First-principles data

crystal, space group, functional, result
Cu1 Fe3 Nb2, P6₃/mmc, r2SCAN meta-GGA, "CIELAB lightness 83; CIELAB a* (+ red, − green) 1; yellowness (b*) 1; C* 1"
Ca2 Ga3 Mg1 Rh4, P4̄m2, r2SCAN meta-GGA, electronic DOS at the Fermi energy 0.30 per eV per atom
Ag1 Co1 Zn6, Pmm2, r2SCAN meta-GGA, enthalpy of formation 0.0 eV/atom
In1 Mg1 Zn4, F4̄3m, r2SCAN meta-GGA, average QTAIM atomic volume of Mg 6.8 Å^3; average QTAIM atomic volume of Zn 17.8 Å^3; average QTAIM atomic volume of In 23.9 Å^3
As1 K2 Li4 Sb1, Pmm2, r2SCAN meta-GGA, ΔE(VB1–VB2) 0.55 eV
CH₇N₉, P2₁/c, r2SCAN+rVV10 shifted to the HSE06 gap, "refractive index (589 nm, 22° from c) 1.45; refractive index nb at 589 nm 1.73; refractive index at 589 nm for light polarized at 51° to a 1.74"
Al2 Ca7 Mn6 O20 Sr1, P1, r2SCAN+U, average QTAIM atomic volume of Sr 16.3 Å^3; average QTAIM atomic volume of Ca 11.8 Å^3; average QTAIM atomic volume of Mn 8.9 Å^3; average QTAIM atomic volume of Al 3.5 Å^3; average QTAIM atomic volume of O 13.9 Å^3
Fe(C3H6O)2(SCN)2, P-1, r2SCAN+rVV10, magnetization 0.16 T